crystal, system, functional, remark, result
Si(111) with one F on each top Si atom, "etch step ClF(g) → Cl (on the site's own Si) + F (on the site's own Si), with the surface's Si-Si (the named bond) and Si-F parted, and Si-F formed (the first reaction of ClF near the Si-Si back bond of (*Si)3SiF), 1.15 nm² surface cell", RPBE//r2SCAN+rVV10, not checked against measurements, E_ads of the reactant prior to reaction (more negative = stronger binding) 0.28 eV; energy of the product relative to the separated reactants -2.71 eV
"NH2/NH-terminated β-Si3N4(0001) (6.0 NH2/nm², 6.0 NH/nm²)", "etch step (*N)2(*NH)SiCl + H2O(g) → (*N)2(*NH)Si(OH) + HCl(g) (H2O replacing Cl), 1.50 nm² surface cell", HSE06-D3(BJ)//r2SCAN+rVV10 with a ωB97M-V cluster correction, not checked against measurements, E_ads = E(surface + reactant) − E(surface) − E(reactant) -0.40 eV; E(separated products) − E(separated reactants) 0.07 eV; energy of reaction from infinitely separated reactants to surface-bound products prior to desorption -0.11 eV
GaN(0001) with 0.75 ML Cl (relative to top-layer Ga), "ligand transfer Cl* + H(Me2amd) → Me2amd* + HCl (Me2amd = N,N'-dimethylacetamidinate), which hands Me2amd to a top Ga atom (originally bonded to 3 N and 2 Cl), 1.05 nm² surface cell", HSE06-D3(BJ)//r2SCAN+rVV10, not checked against measurements; the polar slab has an unscreened field, "E_ads of the reactant prior to reaction (more negative = stronger binding) -0.50 eV; E_rxn, isolated reactants to isolated products 0.28 eV; energy change from the separated reactants to the products as adsorbed, desorption not included 0.56 eV; reaction energy from the separated reactants to the separated products, in the surface's lowest form found 0.15 eV"
clean monoclinic HfO2(-111), "reaction WF6 → WF5* + F* (dissociative adsorption), 1.31 nm² surface cell", r2SCAN+rVV10, not checked against measurements, "adsorption energy before reaction, E(adsorbed) − E(separated) -2.70 eV; E(product) − E(separated reactants) -2.76 eV; E(product, best site found) − E(separated reactants) -2.96 eV"
α-cristobalite SiO2(101) surface with 4.9 single silanol groups/nm², "reaction O-AlMeCl* + H → O-AlCl* + CH4 (ligand's removal by a hydrogen atom; following O-H* + AlMe2Cl → O-AlMeCl* + CH4; the grafted Al is bonded to one O and one OH of the surface), 1.63 nm² supercell", r2SCAN+rVV10, not checked against measurements, "E(pre-reaction complex) − E(surface) − E(gas-phase reactant) -0.07 eV; E(separated products) − E(separated reactants) -0.91 eV; net energy change for adsorption plus surface reaction, starting from separated reactants and excluding product desorption -1.07 eV; desorption energy of the gaseous byproduct 0.16 eV"
chlorinated α-Al2O3 (0001) surface with 5.1 terminal Cl and 5.1 bridging OH groups per square nanometre, "reaction O-H* + Hf(NEtMe)4 → O-Hf(NEtMe)3* + HNEtMe (first ligand exchange), 1.37 nm² surface cell", RPBE//r2SCAN+rVV10, not checked against measurements, "adsorption energy before reaction, E(adsorbed) − E(separated) 0.41 eV; E(separated products, best site found) − E(separated reactants) 2.33 eV"
"Ge(100)-(2×1), with one H on each dimer atom", "etch step (*Ge)2(*GeH)GeH + HF(g) → (*Ge)2GeHF + *GeH2 (HF breaking the Ge-Ge dimer bond), 1.28 nm² cell", r2SCAN+rVV10, not checked against measurements, E_ads = E(surface + reactant) − E(surface) − E(reactant) -0.24 eV
glassy AlOF, "ligand transfer F* + CCl4 → Cl* + CFCl3, which hands Cl to a top Al atom (originally bonded to 4 F and 2 O), 1.39 nm² surface cell", HSE06-D3(BJ)//r2SCAN+rVV10, not checked against measurements; one site of one small amorphous model; the starting site has a lower form, "E_ads of the reactant prior to reaction (more negative = stronger binding) -0.56 eV; E_rxn, isolated reactants to isolated products 0.01 eV; energy change from the separated reactants to the products as adsorbed, desorption not included 0.64 eV"
(100) surface of LiF, "ligand transfer F* + Hhfac → hfac* + HF, which hands hfac to a top Li atom (originally bonded to 5 F), 1.18 nm² surface cell", rev-vdW-DF2//r2SCAN+rVV10, not checked against measurements, "E_ads of the reactant prior to reaction (more negative = stronger binding) -0.52 eV; reaction energy from the separated reactants to the separated products, in the surface's lowest form found 0.70 eV"
"bare MgO film surface, (100) orientation", "reaction H2S → SH* + H* (dissociative adsorption), 1.41 nm² surface cell", ωB97M-V//r2SCAN+rVV10, not checked against measurements, "adsorption energy before reaction, E(adsorbed) − E(separated) -0.28 eV; E(product) − E(separated reactants) -0.55 eV"
hexagonal BN monolayer, "reaction NH3 → NH2* + H* (dissociative adsorption), 1.35 nm² supercell", r2SCAN+rVV10, not checked against measurements, E(pre-reaction complex) − E(surface) − E(gas-phase reactant) -0.13 eV; E(product) − E(separated reactants) 1.57 eV
Ge(001)-2x1:Cl, "reaction PH3(g) + Cl* → PH2* + HCl(g) (exchange with a surface group; the two bonds swap partners) at a surface Sn atom next to Ge, 2.56 nm² surface cell", r2SCAN+rVV10, not checked against measurements, "adsorption energy before reaction, E(adsorbed) − E(separated) -0.29 eV; energy of reaction between isolated reactants and isolated products 0.19 eV; E_rxn with the gaseous product still adsorbed, relative to the separated reactants 0.07 eV; desorption energy E_des (gaseous product) 0.11 eV"
GaSb(110) clean surface, "reaction H2O(g) → OH* + H* (dissociative adsorption; OH goes to the Ga atom and H to the Sb atom) at two bonded surface atoms (bare Ga and bare Sb), 1.58 nm² surface cell", r2SCAN+rVV10, not checked against measurements, "adsorption energy before reaction, E(adsorbed) − E(separated) -0.83 eV; E(product) − E(separated reactants) -0.03 eV"
fluorinated β-Ga2O3 (010) surface with an F coverage of 11.6 nm⁻², "ligand transfer F* + SOCl2 → Cl* + SOFCl, which hands Cl to a top Ga atom (originally bonded to 3 F and 2 O), 1.37 nm² surface cell", r2SCAN+rVV10, "not checked against measurements; the surface is metastable, as it has a lower form", "E_ads of the reactant prior to reaction (more negative = stronger binding) -1.12 eV; E_rxn, isolated reactants to isolated products -0.28 eV; energy change from the separated reactants to the products as adsorbed, desorption not included -0.90 eV; desorption energy of the product molecule 0.62 eV; reaction energy from the separated reactants to the separated products, in the surface's lowest form found -0.44 eV"
ZnF2(110) with an extra ZnF2 formula unit, "ligand transfer F* + AlCl(CH3)2 → CH3* + AlFCl(CH3), which hands CH3 to the added Zn atom (originally bonded to 5 F), 1.65 nm² surface cell", ωB97M-V//r2SCAN+rVV10, not checked against measurements, E_ads of the reactant prior to reaction (more negative = stronger binding) -2.28 eV
α-AlF3(01-12) decorated with a single added AlF3 unit, "ligand transfer F* + Hhfac → hfac* + HF, which hands hfac to the added Al atom (originally bonded to 5 F), 1.92 nm² surface cell", ωB97M-V//r2SCAN+rVV10, not checked against measurements, "E_ads of the reactant prior to reaction (more negative = stronger binding) -1.78 eV; energy change from the separated reactants to the products as adsorbed, desorption not included 0.18 eV; reaction energy from the separated reactants to the separated products, in the surface's lowest form found -0.64 eV"